At the HSE06 on r2SCAN geometries level, an O atom (of a hydroxyl; neighbours In at 2.12 Å (which has 6 O), In at 2.31 Å (6 O); H at 0.967 Å; 0.97 Å from the defect) at interstitial H (charge +1; as a hydroxyl; nearest metals In at 2.7 Å, Ga at 2.9 Å, In at 2.9 Å, Ga at 3.2 Å and Ga at 3.3 Å) in amorphous phase of In-Ga-Zn-O with 1:2:1 cation stoichiometry (remark: such values missed their lab check; a learned potential made the glass; includes a lasting rearrangement of the glass) shows a NQCC C_Q for ¹⁷O of -6.64 MHz and an asymmetry parameter of the nuclear quadrupole interaction of 0.24.